First-principles data

I trapped at a vacancy of Ni in NiSi (Pnma) (I next to 5 Ni and 4 Si, one Si atom moved from its own site to a site of Ni) was studied in DFT (r2SCAN), where its I vibrational energy ħω (lowest of three modes, frozen host lattice) equals 19 meV, its intermediate ħω of the three localized I modes in a rigid host lattice equals 21 meV and its highest vibrational mode energy ħω of I (host atoms fixed) equals 22 meV.